{"compound": "HfMoSe4", "system": "2D sheet", "method": "DFT (PBEsol)", "density of states within about 0.2 eV of the Fermi level [states/eV per atom]": 0.529}
{"compound": "LaAg2In", "space_group": "Fm-3m", "system": "-1.5% biaxial strain in the (110) plane", "method": "vdW-DF-C09", "density of states within about 0.2 eV of the Fermi level [states/eV per atom]": 0.393, "mean Fermi velocity [10⁵ m/s]": 5.955, "energy relative to the unstrained cell [meV/atom]": 4.345, "mean in-plane stress, positive in tension [GPa]": -2.077}
{"compound": "AuAg2Sn", "space_group": "P-6m2", "method": "DFT (PBEsol)", "remark": "doubtful", "density of states within about 0.2 eV of the Fermi level [states/eV per atom]": 0.314, "mean Fermi velocity [10⁵ m/s]": 10.55}
{"compound": "Li6CSe", "space_group": "P-6m2", "system": "under 12 GPa", "method": "SCAN", "density of states within about 0.2 eV of the Fermi level [states/eV per atom]": 0.094}
{"compound": "C15 ZrMo2", "space_group": "Fd-3m", "method": "DFT (PBEsol)", "density of states within about 0.2 eV of the Fermi level [states/eV per atom]": 0.556, "shear modulus (Hill average) [GPa]": 59.88, "Young's modulus (Hill average) [GPa]": 163.6, "elastic constant C11 [GPa]": 271.1, "elastic constant C12 [GPa]": 168.5, "elastic constant C44 [GPa]": 66.41, "measured": "shear modulus 66.1 GPa (C15 Laves, polycrystal, corrected for porosity, sample contains 5% Mo, pulse-echo ultrasound)"}
{"compound": "WMoO6", "space_group": "P4/mmm", "system": "under 5 GPa", "method": "DFT (PBE)", "remark": "doubtful", "density of states within about 0.2 eV of the Fermi level [states/eV per atom]": 0.104}
{"compound": "MgIn2SiO6", "space_group": "P-6m2", "system": "in the unit cell of CdIn2SiO6", "method": "DFT-LDA", "remark": "doubtful", "density of states within about 0.2 eV of the Fermi level [states/eV per atom]": 0.028}
{"compound": "Ni3RhAl4", "space_group": "Im-3m", "method": "DFT (PBE)", "density of states within about 0.2 eV of the Fermi level [states/eV per atom]": 0.551, "shear modulus (Hill average) [GPa]": 57.78, "Young's modulus (Hill average) [GPa]": 155.4, "elastic constant C11 [GPa]": 192.3, "elastic constant C12 [GPa]": 153.6, "elastic constant C44 [GPa]": 115.4}
{"compound": "IrRhCu6", "space_group": "P-6m2", "system": "under 8 GPa", "method": "DFT (PBEsol)", "density of states within about 0.2 eV of the Fermi level [states/eV per atom]": 0.871}
{"compound": "MnP-type iridium monosilicide", "space_group": "Pnma", "system": "in the unit cell of PtSi", "method": "DFT (PBE)", "density of states within about 0.2 eV of the Fermi level [states/eV per atom]": 0.581}
{"compound": "Al3NPSb", "space_group": "Cm", "system": "uniaxial [100] strain of +1.5%, laterally clamped", "method": "DFT-LDA", "density of states within about 0.2 eV of the Fermi level [states/eV per atom]": 0.177, "energy relative to the unstrained cell [meV/atom]": 2.406, "uniaxial stress, positive in tension [GPa]": 2.784}
{"compound": "YPdTlO4", "space_group": "I4mm", "method": "PW91", "remark": "doubtful", "density of states within about 0.2 eV of the Fermi level [states/eV per atom]": 0.100}
{"compound": "CoTi", "space_group": "Pm-3m", "method": "optB86b-vdW", "density of states within about 0.2 eV of the Fermi level [states/eV per atom]": 1.187, "mean Fermi velocity [10⁵ m/s]": 3.176, "spin polarisation near the Fermi level [%]": 7.35, "largest spin moment on one atom [μB]": 0.623}
{"compound": "TaMoS2Se2", "space_group": "P3m1", "system": "applied [1-100]–[11-20] shear of +1.5%", "method": "rev-vdW-DF2", "density of states within about 0.2 eV of the Fermi level [states/eV per atom]": 0.433, "energy relative to the unstrained cell [meV/atom]": 0.943, "shear stress [GPa]": 0.974}
{"compound": "TaNbGa6", "space_group": "P4/mmm", "method": "WC", "density of states within about 0.2 eV of the Fermi level [states/eV per atom]": 0.159}
{"compound": "elemental iron", "space_group": "Fm-3m", "method": "DFT (PBEsol)", "remark": "doubtful", "density of states within about 0.2 eV of the Fermi level [states/eV per atom]": 1.628, "mean Fermi velocity [10⁵ m/s]": 3.740, "shear modulus (Hill average) [GPa]": 189.8, "Young's modulus (Hill average) [GPa]": 475.5, "elastic constant C11 [GPa]": 472.3, "elastic constant C12 [GPa]": 244.1, "measured": "Fe (ferrite (bcc), Im-3m): Young's modulus 211 GPa (293 K, dynamic technique); Fe (α, Im-3m): shear modulus 82 GPa (293 K)"}
{"compound": "RhAuPb4", "space_group": "I422", "system": "-1.6% uniaxial strain parallel to [110]", "method": "DFT (PBE)", "density of states within about 0.2 eV of the Fermi level [states/eV per atom]": 0.507, "energy relative to the unstrained cell [meV/atom]": 1.161, "uniaxial stress, positive in tension [GPa]": -1.006}
{"compound": "Si2CGe", "space_group": "Pmm2", "system": "applied [100]–[001] shear of +6.75%", "method": "PBEsol+SOC", "density of states within about 0.2 eV of the Fermi level [states/eV per atom]": 0.159, "mean Fermi velocity [10⁵ m/s]": 4.958}
{"compound": "Co2AgCu2", "space_group": "R-3m", "system": "under biaxial strain of +2.4% in the (0001) plane, other dimensions fixed", "method": "DFT (PBE)", "density of states within about 0.2 eV of the Fermi level [states/eV per atom]": 0.615, "spin polarisation near the Fermi level [%]": -49.82, "largest spin moment on one atom [μB]": 1.731, "energy relative to the unstrained cell [meV/atom]": 14.94, "mean in-plane stress, positive in tension [GPa]": 7.392}
{"compound": "Nb2W2Mo", "space_group": "Cm", "system": "under biaxial strain of +3% in the (001) plane, other dimensions fixed", "method": "DFT (PBEsol)", "density of states within about 0.2 eV of the Fermi level [states/eV per atom]": 0.538, "energy relative to the unstrained cell [meV/atom]": 47.59, "mean in-plane stress, positive in tension [GPa]": 14.87}
{"compound": "TaNbCN", "space_group": "P3m1", "method": "DFT (PBE)", "density of states within about 0.2 eV of the Fermi level [states/eV per atom]": 0.523, "mean Fermi velocity [10⁵ m/s]": 3.653}
{"compound": "Janus PtSSe", "space_group": "P3m1", "system": "+0.8% biaxial strain in the (0001) plane", "method": "DFT (PBE)", "remark": "doubtful", "density of states within about 0.2 eV of the Fermi level [states/eV per atom]": 0.149}
{"compound": "TiMo", "space_group": "Cmmm", "system": "(001) in-plane biaxial strain of -1%", "method": "DFT (PBE)", "density of states within about 0.2 eV of the Fermi level [states/eV per atom]": 1.266, "mean Fermi velocity [10⁵ m/s]": 4.283, "energy relative to the unstrained cell [meV/atom]": 3.062, "mean in-plane stress, positive in tension [GPa]": -2.441}
{"compound": "TiWGa6", "space_group": "C2/m", "method": "DFT-LDA", "density of states within about 0.2 eV of the Fermi level [states/eV per atom]": 0.291}
{"compound": "dinickel germanide", "space_group": "P63/mmc", "method": "DFT-LDA", "density of states within about 0.2 eV of the Fermi level [states/eV per atom]": 0.643}
{"compound": "Ta3W2Al5", "space_group": "P4/mmm", "system": "in the unit cell of Ta3W2Ru5", "method": "WC", "density of states within about 0.2 eV of the Fermi level [states/eV per atom]": 0.823}
{"compound": "TaWN2", "space_group": "Imm2", "system": "under biaxial strain of +1.5% in the (001) plane, other dimensions fixed", "method": "DFT-LDA", "density of states within about 0.2 eV of the Fermi level [states/eV per atom]": 0.367, "mean Fermi velocity [10⁵ m/s]": 5.221}
{"compound": "AgIn4", "space_group": "I4/mmm", "method": "DFT (PBEsol)", "density of states within about 0.2 eV of the Fermi level [states/eV per atom]": 0.397}
{"compound": "BaCaMn2O6", "space_group": "P4/mmm", "method": "DFT (PBE)", "remark": "not the ground state; doubtful", "density of states within about 0.2 eV of the Fermi level [states/eV per atom]": 0.243, "spin polarisation near the Fermi level [%]": 87.67}
{"compound": "V3S2", "space_group": "R32", "method": "TPSS", "density of states within about 0.2 eV of the Fermi level [states/eV per atom]": 1.168}
{"compound": "yttrium", "space_group": "Im-3m", "system": "under 6 GPa", "method": "DFT (PBE)", "density of states within about 0.2 eV of the Fermi level [states/eV per atom]": 2.312, "mean Fermi velocity [10⁵ m/s]": 2.953, "enthalpy relative to the hcp structure [meV/atom]": 118.2}
{"compound": "Ru5Ir", "space_group": "R32", "method": "r2SCAN meta-GGA", "density of states within about 0.2 eV of the Fermi level [states/eV per atom]": 0.815}